{"compound": "orthorhombic TlBiCl4", "space_group": "Cmmm", "method": "DFT-PBEsol", "unit-cell parameter a [angstrom]": 9.807, "cell length b [angstrom]": 10.07, "c-axis lattice parameter [angstrom]": 4.149, "theoretical density [g/cm³]": 4.500, "mean nearest-neighbour (NN) spacing [angstrom]": 2.758, "min. internuclear distance [angstrom]": 2.654}
{"compound": "KInSe2", "space_group": "I-42d", "method": "DFT-r2SCAN", "remark": "doubtful: it includes the strain energy of another functional's geometry", "formation energy from the elements [eV atom⁻¹]": -1.07}
{"compound": "fcc palladium", "system": "neutral H_i defect, 27 atoms/cell", "method": "DFT-PBE", "largest displacement magnitude among host-lattice atoms [angstrom]": 0.020}
{"compound": "TaGeSi", "space_group": "P3212", "system": "(0001) surface, 6.7 Å film", "method": "DFT-r2SCAN", "remark": "doubtful", "density of states N(E) averaged over approximately EF ± 0.2 eV [states/eV per atom]": 0.693}
{"compound": "hexagonal MoRu", "space_group": "P-6m2", "system": "(11-20) slab, film thickness 8.3 Å", "method": "DFT-PBE", "density of states N(E) averaged over approximately EF ± 0.2 eV [states/eV per atom]": 1.056}
{"compound": "trigonal Si3CGe2", "space_group": "P3m1", "system": "neutral Cu_i defect, 24-atom supercell, referenced to the pure elements", "method": "DFT-PBEsol", "ΔEf [eV]": 0.77}
{"compound": "rhombohedral In2GaAl2As5", "space_group": "R3m", "system": "(11-20) slab, film thickness 4.1 Å", "method": "vdW-DF-cx", "E_vac − E_CBM [eV]": 3.48}
{"compound": "orthorhombic Cd3ZnTe2Se2", "space_group": "Cmm2", "method": "RPBE", "remark": "doubtful: it includes the strain energy of another functional's geometry", "E_mix (ref. Cd3ZnTe4 and Cd3ZnSe4, both P-43m) [meV/atom]": 14.78}
{"compound": "hexagonal VW2N3", "space_group": "P-6m2", "system": "neutral W_V defect, 24-atom supercell, referenced to the pure elements", "method": "PET-OMAD-S (machine-learned potential)", "ΔEf [eV]": 2.46}
{"compound": "hexagonal CsTaTe3", "space_group": "P63/mmc", "method": "DFT-r2SCAN", "density of states N(E) averaged over approximately EF ± 0.4 eV [states/eV per atom]": 0.357}
{"compound": "orthorhombic CrMnSb2", "space_group": "Pnnm", "system": "vanadium-on-Cr substitution, V doping level: 25%", "method": "DFT-r2SCAN", "density of states N(E) averaged over approximately EF ± 0.4 eV [states/eV per atom]": 0.405, "total spin moment ms of the cell [Bohr magnetons]": 24.36, "maximum local spin moment [Bohr magnetons]": 3.577}
{"compound": "trigonal In5SiGa2Te2Se6", "space_group": "P3m1", "system": "near pair", "method": "r²SCAN+D4", "total spin moment ms of the cell [Bohr magnetons]": 0.039, "maximum local spin moment [Bohr magnetons]": 0.007}